DFT results

With LDA, we obtain for wurtzite ZnO with Ce on 4.17% of the cation sites and compensating vacancies on 4.17% of the cation sites (stress-free, one quasi-random Zn44Ce2O48 cell) (remark: not checked against measurements) a static permittivity perpendicular to c (at fixed strain) of 10.72 and a static permittivity along c (at fixed strain) of 11.37.

Calculations on w-ZnS:Ca with Ca at 4.17% of cation sites (fully relaxed, single Zn<sub>46</sub>Ca<sub>2</sub>S<sub>48</sub> SQS) with LDA (remark: not checked against measurements) yield a static permittivity perpendicular to c (at fixed strain) of 8.52, a static permittivity along c (at fixed strain) of 9.08, an optical permittivity perpendicular to c of 6.02 and an optical permittivity along c of 6.14.